Computed values

compound & case & functional & remark & dissociative adsorption barrier of gas-phase N₂ (RPBE) [eV] & DFT-RPBE energy of side-by-side N₂ dissociation products [eV] \\
\hline
orthorhombic Y₃Ge₅ & (0 0 1) face & RPBE & on the second side of (001), next to Ge and Y & 1.48 & 0.01 \\